| Crystal | Symmetry | System | Functional | Remark | Result |
|---|---|---|---|---|---|
| hexagonal La2O3 | - | Rh_{La} center | r²SCAN | - | Bader charge on Rh for defect charge state q = -2 0.47 e; Bader charge on Rh for defect charge state q = -4 -0.35 e |
| 4H-SiC | P63mc | Rh on Si's site, on the 2b site with 4 C neighbours at a mean 1.89 Å | r²SCAN | - | Bader charge on Rh for defect charge state q = +1 0.61 e; Bader charge on Rh for defect charge state q = 0 0.54 e; Bader charge on Rh for defect charge state q = -1 0.45 e; Bader charge on Rh for defect charge state q = -2 0.37 e |
| h-BN | P6_3/mmc | Rh_{B} center | r2SCAN+rVV10 | this charge state isn't settled | Bader charge on Rh for defect charge state q = -2 0.50 e |
| adatom on Rh(111) | - | added Rh atom (originally bonded to 3 Rh) carrying 2 Cl and 1 CO, 1.55 nm² supercell | r2SCAN+rVV10 | a state may be metastable; its electronic state is in doubt; r2SCAN+rVV10's magnetism here may be an artefact | atoms-in-molecules (AIM) Bader charge of Rh 0.43 e; sum of the Bader charges of the ligands -1.17 e; Δz of the Rh atom (positive outward) 0.30 Å; shortest rhodium–surface bond length 2.50 Å; CN of Rh to the surface (remaining bonds, excluding ligands) 3 |
| rutile SnO2 | P42/mnm | Rh on Sn's site | r²SCAN | this charge state isn't settled | Bader charge on Rh for defect charge state q = +2 1.93 e |
| wurtzite GaN | P6_3mc | Rh_{Ga} center | r²SCAN | - | Bader charge on Rh for defect charge state q = +2 1.21 e; Bader charge on Rh for defect charge state q = +1 1.07 e; Bader charge on Rh for defect charge state q = 0 0.91 e; Bader charge on Rh for defect charge state q = -1 0.72 e |